Sc2Co2SnSi [Fmm2] was studied in DFT (PBEsol) (remark: doubtful: the cell and its end members may not have kept one structure), where its E$_{mix}$ (ref. ScCoSn and ScCoSi, both Fmmm) equals 39.85 meV/atom.